DFT results

compound & symmetry & system & theory & remark & result \\
\hline
O6 Pb2 Sn1 Ti1 & Amm2 & sheared by +1.2% between the [010] and [001] axes & DFT-PBEsol & doubtful: the cells may differ in a second way, such as a distortion that only some of them made, so their differences needn't come from the stated change & effective mass of electrons 0.37 m_e \\
Ga2PAs & R3m & - & GFN1-xTB (tight binding) & - & C$_{44}$ 29.95 GPa; Hill-averaged Poisson ratio 0.273; theoretical Vickers hardness (H$_{v}$, empirical model) 5.070 GPa; longitudinal acoustic velocity (polycrystalline average) 4.948 km s⁻¹; polycrystalline transverse sound velocity 2.765 km s⁻¹; Debye temperature from elastic constants 321.4 K \\
Al2 Ga1 Lu1 O6 & R3 & - & MACE-MPA-0 (machine-learned potential) & - & C$_{44}$ 88.53 GPa; Hill-averaged Poisson ratio 0.298; longitudinal acoustic velocity (polycrystalline average) 6.938 km s⁻¹; polycrystalline transverse sound velocity 3.724 km s⁻¹; Debye temperature from elastic constants 571.9 K \\
Ge2 S3 Se5 Sn2 & - & 2D slab, both in-plane lattice constants changed by -2.4% & GLLB-SC & - & effective mass of electrons 0.37 m_e \\
Mo1 Se1 Te3 W1 & P3m1 & - & GW (G0W0@PBE) & doubtful & calculated VBM–CBM gap 1.0 eV \\
Ba1 Ni2 O8 V2 & R$\bar{3}$ & - & PW91 & doubtful: it includes the strain energy of another functional's geometry & heat of formation -2.2 eV atom⁻¹ \\
Co2 Mo1 Ru4 W1 & P$\bar{6}$m2 & (0001)-plane biaxial strain: +2%, cell clamped out of plane & DFT-PBE & - & mean nearest-neighbor separation 2.634 Å; minimum first-shell coordination distance d$_{min}$ of Co 2.601 Å; largest Co–ligand distance in the first coordination shell 2.788 Å \\
Co3 Fe3 Pt2 & P$\bar{4}$m2 & (001)-plane biaxial strain: +1%, cell clamped out of plane & DFT-PBE & doubtful & strain energy per atom 2.935 meV per atom \\